Simulation summary

r²SCAN+rVV10 run on Mo(110)-(2×1) with 0.5 ML of O in threefold hollow sites, surface Mo atom (bonded to H, O and 10 Mo, and to As of the adsorbate; 1.1 Å below the adsorbate-free surface's top heavy atom; one of 2 alike) beside reacted AsH3 (split into AsH (on Mo) and 2 × H (on Mo)), coverage 0.89 per nm² (remark: other products may be lower) finished: d_Mo-H = 1.86 Å, d_Mo-O = 2.10 Å, shortest Mo-Mo bond distance = 2.65 Å, length of the longest molybdenum–molybdenum bond = 3.24 Å, bond length between surface Mo and adsorbate As = 2.62 Å